First-principles data

We ran r2SCAN+rVV10 on C24H30Cd2N2O10 (space group P-1, no. 2) and found that its electron effective mass in a direction tilted 6 degrees from the a axis is 2.2 m0 and its me* at 13° from c is 4.6 m0. When SrMgAu2Zn (space group I-4m2, no. 119) is calculated with DFT (r2SCAN), the average QTAIM atomic volume of Sr is 19.3 Å³, the average QTAIM atomic volume of Mg is 6.9 Å³, the average QTAIM atomic volume of Au is 33.3 Å³ and the average QTAIM atomic volume of Zn is 18.6 Å³. When Hf2V3Ge (space group P6_3/mmc, no. 194) is calculated with DFT (r2SCAN), the N_5d(EF) of Hf in states/(eV·Hf atom) is 0.44, the N_3d(EF) of V in states/(eV·V atom) is 0.51, the N_4s(EF) of Ge in states/(eV·Ge atom) is 0.016 and the N_4p(EF) of Ge in states/(eV·Ge atom) is 0.12. When Zr4CoGa12 (space group Im-3m, no. 229) is calculated with DFT (r2SCAN), the single-crystal elastic constant C11 is 182 GPa, the single-crystal elastic constant C12 is 80.8 GPa and the single-crystal elastic constant C44 is 62.3 GPa. We ran DFT (r2SCAN) on CaRhIn6 (space group P4/mmm, no. 123) (remark: metallic, and in good metals electrons carry most of the heat) and found that its bulk modulus divided by modulus of rigidity is 2.69, its P-wave velocity VP is 3.60 km s⁻¹, its speed of sound (transverse waves) is 1.80 km s⁻¹, its Debye velocity is 2.01 km s⁻¹, its Debye temperature θD is 205 K and its κ_min is 0.47 W/m-K. We ran r2SCAN+rVV10 shifted to the HSE06 gap on Re2NS2Cl11 (space group C2/c, no. 15) and found that its long-wavelength refractive index is 2.13, its ε∞ is 4.55, its real part of the complex refractive index at 589 nm is 2.46, its birefringence Δn at long wavelengths is 0.115, its 589 nm birefringence is 0.475 and its direct optical absorption onset E_onset at 1 μm⁻¹ is 2.11 eV. We ran r2SCAN+rVV10 shifted to the HSE06 gap on LiAg4Cl5 (space group P3m1) and found that its calculated absorption onset energy minus bandgap is 0.25 eV, its direct optical absorption onset E_onset at 10 μm⁻¹ is 5.43 eV, its α at 589 nm (direct transitions only) is 0.00 per μm and its ideal PCE at 0.5 μm absorber thickness (direct transitions only) is 6.9 %. We ran r2SCAN+U+rVV10 on CsCdMn2Br8 (space group P-3, no. 147) and found that its saturation magnetisation μ_0M_s is 0.28 T and its spin polarisation at the Fermi level is 100 %. When Na2MgNpSe4 (space group P2/m, no. 10) is calculated with DFT (r2SCAN), the net magnetization is 0.00 μB/atom. We ran r2SCAN+rVV10 shifted to the HSE06 gap on YAgTe2 (space group P2_1/c, no. 14) and found that its refractive index at 589 nm for light polarized at 29° to a is 3.59, its n(589 nm) at 27° from c is 3.81 and its index of refraction along b at a wavelength of 589 nm is 4.05. When CuInSnSe4 (space group Imma) is calculated with r2SCAN+rVV10, the occupied Sn 5s band centre relative to the VBM is -7.80 eV, the per-atom electron population of the occupied Sn(5p) states is 2.0, the per-atom electron population of the occupied Se(4p) states is 4.6 and the occupied Se 4p band centre relative to the VBM is -2.82 eV. When Na4Sn4(C2O4)3F6 (space group P-1, no. 2) is calculated with DFT (r2SCAN), the average QTAIM atomic volume of Na is 8.7 Å³, the average QTAIM atomic volume of Sn is 22.8 Å³, the average QTAIM atomic volume of C is 4.7 Å³, the average QTAIM atomic volume of O is 15.7 Å³ and the average QTAIM atomic volume of F is 16.5 Å³. We ran hybrid DFT (HSE06) on Tl3PbZn2F9 (space group P-3m1, no. 164) and found that its calculated direct gap Eg^dir is 4.93 eV, its calculated band-gap energy (incl. SOC) is 4.67 eV and its calculated min. direct gap (incl. SOC) is 4.67 eV. When InIrSe3 (space group C2/m, no. 12) is calculated with DFT (r2SCAN), the ⟨q_Bader⟩(In) is 1.00 e, the ⟨q_Bader⟩(Ir) is 0.28 e and the ⟨q_Bader⟩(Se) is -0.43 e. When BaNi3 (space group P6_3/mmc, no. 194) is calculated with DFT (r2SCAN), the intraband plasma frequency is 4.19 eV, the RMS Fermi velocity is 3.98 ×10⁵ m/s, the resistivity–mean free path product (ρλ) is 11.7 ×10⁻¹⁶ Ω m², the minimum plasma energy ħω_p is 1.18 eV, the plasma frequency along the direction where it is highest is 5.06 eV and the figure of merit ρλ along the optimal transport axis is 7.98 ×10⁻¹⁶ Ω m². When Y8C3NSe3 (space group R-3m) is calculated with DFT (r2SCAN), the density of states at the Fermi level is 0.25 per eV per atom.